With GGA-PBE, we obtain for rock-salt PbSe (Fm-3m) a formation energy of -0.57 eV per atom. In experiments on it, the formation enthalpy is -24.6 kcal/mol, or -0.533 eV/atom (298 K).